Calculated properties

Compound; Space group; Case; Theory; E_vac − E_VBM [eV]
double perovskite O6SbScSr2(010); P2_1/c; top layer 2 O, then Sr2ScSbO2, from the bulk band edges; HSE06; 7.57